First-principles data

GaPSeS3 (space group P1) / r²SCAN / main component Vzz of the EFG tensor at Se 42.0 ×10²¹ V/m² / ηQ(Se) 0.97